Computed values

formula & method & remark & thermochemical threshold energy at 0 K [eV] \\
\hline
AlCl⁺ + I + 2e⁻ channel in electron ionization of gaseous AlClI & r²SCAN-D4//ωB97X-D3(BJ) & not checked against measurements & 10.89 \\
gas-phase dissociative electron attachment e⁻ + Ta(NEt2) → Ta + NEt2⁻ & CCSD(T)//ωB97X-D3(BJ) & not checked against measurements; an atom's spin-orbit lowering may be too small & 2.80 \\